Simulation summary

r²SCAN run on amorphous Co63Ta19Ni18 (remark: a learned potential made the glass) finished: mass per unit volume = 11.26 g/cm3, mean number of nearest neighbours = 12.3, average bond distance = 2.575 Å, formation energy per atom = 0.0269 eV atom⁻¹
r²SCAN+rVV10 run on amorphous 89ZrO2·11HfO2 (remark: a learned potential made the glass) finished: mass per unit volume = 5.925 g/cm3, modulus of elasticity in tension = 134 GPa, average cation coordination = 6.39, average bond distance = 2.120 Å, formation energy per atom = -3.66 eV atom⁻¹
a learned potential run on amorphous Ge6As37Sb17Te18Se22 finished: density (d) = 5.045 g/cm3, number density n = 32.62 atoms/nm³, mean number of nearest neighbours per atom = 2.777
r²SCAN+rVV10 run on amorphous Al23Ge17Te60 oxide (remark: a learned potential made the glass) finished: mass per unit volume = 4.842 g/cm3, modulus of elasticity in tension = 51.0 GPa, average cation coordination = 4.12, average bond distance = 1.871 Å, formation energy per atom = -1.63 eV atom⁻¹
r²SCAN+rVV10 run on amorphous 56.2Ga2O3·28.1SnO2·15.6ZnO (remark: a learned potential made the glass) finished: mass per unit volume = 5.612 g/cm3, modulus of elasticity in tension = 121 GPa, average cation coordination = 4.81, average bond distance = 1.940 Å, formation energy per atom = -1.92 eV atom⁻¹
r²SCAN+rVV10 run on amorphous Al0.91Hf0.09O0.678N0.578 (remark: a learned potential made the glass) finished: mass per unit volume = 3.931 g/cm3, modulus of elasticity in tension = 195 GPa, average cation coordination = 4.40, average bond distance = 1.884 Å, formation energy per atom = -2.34 eV atom⁻¹
r²SCAN+rVV10 run on amorphous In75W20Sn5 oxide (remark: a learned potential made the glass) finished: mass per unit volume = 6.999 g/cm3, modulus of elasticity in tension = 98.4 GPa, average cation coordination = 5.64, average bond distance = 2.098 Å, formation energy per atom = -1.92 eV atom⁻¹
r²SCAN run on amorphous Zr67W28Ir5 (remark: a learned potential made the glass) finished: mass per unit volume = 9.788 g/cm3, mean number of nearest neighbours = 12.5, average bond distance = 3.098 Å, formation energy per atom = 0.0708 eV atom⁻¹
r²SCAN+rVV10 run on amorphous 36.1Ga2O3·27.9In2O3·36.1SnO2 (remark: a learned potential made the glass) finished: mass per unit volume = 6.193 g/cm3, modulus of elasticity in tension = 117 GPa, average cation coordination = 5.26, average bond distance = 2.034 Å, formation energy per atom = -1.87 eV atom⁻¹
r²SCAN+rVV10 run on amorphous Bi45Hf6Si5Te44 oxide (remark: a learned potential made the glass) finished: mass per unit volume = 6.940 g/cm3, modulus of elasticity in tension = 43.4 GPa, average cation coordination = 4.71, average bond distance = 2.133 Å, formation energy per atom = -1.48 eV atom⁻¹
r²SCAN+rVV10 run on amorphous 55Al2O3·45MgO (remark: a learned potential made the glass) finished: mass per unit volume = 3.106 g/cm3, modulus of elasticity in tension = 150 GPa, average cation coordination = 4.61, average bond distance = 1.871 Å, formation energy per atom = -3.16 eV atom⁻¹
r²SCAN+rVV10 run on amorphous Al0.51La0.37Ba0.12O0.844N0.397 (remark: a learned potential made the glass) finished: mass per unit volume = 4.873 g/cm3, modulus of elasticity in tension = 91.2 GPa, average cation coordination = 5.17, average bond distance = 2.284 Å, formation energy per atom = -2.71 eV atom⁻¹
a learned potential run on amorphous Ge23As19Te58 finished: density (d) = 5.202 g/cm3, number density n = 29.85 atoms/nm³, mean number of nearest neighbours per atom = 2.744
r²SCAN+rVV10 run on amorphous Hf0.78Y0.22O0.811N0.719 (remark: a learned potential made the glass) finished: mass per unit volume = 8.780 g/cm3, modulus of elasticity in tension = 144 GPa, average cation coordination = 5.78, average bond distance = 2.177 Å, formation energy per atom = -2.76 eV atom⁻¹
r²SCAN+rVV10 run on amorphous 82.4SiO2·17.6K2O (remark: a learned potential made the glass) finished: mass per unit volume = 2.267 g/cm3, modulus of elasticity in tension = 41.1 GPa, average cation coordination = 4.83, average bond distance = 2.169 Å, formation energy per atom = -2.84 eV atom⁻¹
r²SCAN+rVV10 run on amorphous Ag23Ge9Te68 (remark: a learned potential made the glass) finished: mass per unit volume = 6.510 g/cm3, modulus of elasticity in tension = 30.9 GPa, mean number of nearest neighbours = 3.74, average bond distance = 2.835 Å, formation energy per atom = 0.0433 eV atom⁻¹
a learned potential run on amorphous Ge11.5As12Se76.5 finished: density (d) = 4.082 g/cm3, number density n = 31.61 atoms/nm³, mean number of nearest neighbours per atom = 2.352
r²SCAN+rVV10 run on amorphous Ge23As18Te18Se41 (remark: a learned potential made the glass) finished: mass per unit volume = 4.632 g/cm3, modulus of elasticity in tension = 18.7 GPa, mean number of nearest neighbours = 2.64, average bond distance = 2.473 Å, formation energy per atom = -0.0748 eV atom⁻¹
r²SCAN+rVV10 run on amorphous 22.7In2O3·31.9GeO2·24.5SnO2·20.9ZnO (remark: a learned potential made the glass) finished: mass per unit volume = 5.930 g/cm3, modulus of elasticity in tension = 98.1 GPa, average cation coordination = 5.15, average bond distance = 2.031 Å, formation energy per atom = -1.75 eV atom⁻¹
r²SCAN+rVV10 run on amorphous 51.5Al2O3·48.5HfO2 (remark: a learned potential made the glass) finished: mass per unit volume = 5.655 g/cm3, modulus of elasticity in tension = 158 GPa, average cation coordination = 5.18, average bond distance = 1.925 Å, formation energy per atom = -3.39 eV atom⁻¹
r²SCAN+rVV10 run on amorphous 49.1Al2O3·29.5Ga2O3·21.4WO3 (remark: a learned potential made the glass) finished: mass per unit volume = 4.452 g/cm3, modulus of elasticity in tension = 118 GPa, average cation coordination = 4.60, average bond distance = 1.836 Å, formation energy per atom = -2.65 eV atom⁻¹
r²SCAN+rVV10 run on amorphous Sb56Se44 (remark: a learned potential made the glass) finished: mass per unit volume = 5.541 g/cm3, modulus of elasticity in tension = 23.8 GPa, mean number of nearest neighbours = 2.70, average bond distance = 2.730 Å, formation energy per atom = -0.0908 eV atom⁻¹
r²SCAN run on amorphous Fe55Co25Zr20 (remark: a learned potential made the glass) finished: mass per unit volume = 7.676 g/cm3, mean number of nearest neighbours = 12.5, average bond distance = 2.699 Å, formation energy per atom = 0.00433 eV atom⁻¹
r²SCAN+rVV10 run on amorphous Al0.59Si0.22La0.19O0.644N0.644 (remark: a learned potential made the glass) finished: mass per unit volume = 3.893 g/cm3, modulus of elasticity in tension = 143 GPa, average cation coordination = 4.59, average bond distance = 2.013 Å, formation energy per atom = -2.29 eV atom⁻¹